Computed values

crystal & symmetry & case & theory & result \\
\hline
cubic Cs$_2$CF$_6$ & Fm-3m & - & HSE06 & magnetic moment per atom 0.00 μB per atom \\
monoclinic SbO$_2$F & Cc & - & HSE06 & calculated bandgap energy 3.31 eV \\
tetragonal CuGa$_2$SbTe$_2$ & I-4m2 & - & r2SCAN & ΔH$_f$ -0.30 eV per atom \\
monoclinic TbInTa$_2$O$_8$ & P2 & - & r2SCAN & ΔH$_f$ -3.08 eV per atom \\
NaCl-type ThGe & - & - & r2SCAN & ρ$_{ph}$(300 K) along the best-conducting direction (r2SCAN) 37.26 μΩ·cm; resistivity anisotropy ρ$_{max}$/ρ$_{min}$ (r2SCAN) 1; phonon-limited resistivity at 77 K from the Ziman formula (r2SCAN) 6.05 μΩ·cm; phonon-limited temperature coefficient of resistivity α (r2SCAN, 300 K) 0.36 % per K; Drude scattering time τ at 300 K 55.7 fs; r2SCAN plasma frequency 1.54 eV \\
filled skutterudite BaIr$_4$As$_{12}$ & - & - & r2SCAN & mass density 9.28 g/cm3; decomposition energy (negative if stable) 71 meV/atom; energy of cohesion 4.36 eV per atom; electronic density of states at the Fermi level N(E$_F$) 0.55 per eV per atom \\
orthorhombic La$_2$YFeN$_4$ & Pmmm & - & r2SCAN & magnetic moment per atom 0.00 μB per atom \\
K2TeSe3 & Pnma & - & r2SCAN+rVV10 & cell volume per atom 34.0 Å³/atom \\
orthorhombic Na$_2$AuAs & Cmcm & gap: G0W0, wavelength: 589, thickness: 100 & G₀W₀@r2SCAN & calculated G0W0 band gap to which the spectrum is shifted 1.02 eV \\
orthorhombic Cs$_2$MnGeCl$_6$ & Amm2 & - & r2SCAN+rVV10 & mass density 3.62 g/cm3; decomposition energy (negative if stable) 15 meV/atom; energy of cohesion 3.49 eV per atom \\
rhombohedral Sr$_6$PtAs & R-3 & - & r2SCAN & magnetic moment per atom 0.14 μB per atom \\
TiCuHg2 & F-43m & - & r2SCAN & ΔH$_f$ 0.15 eV per atom \\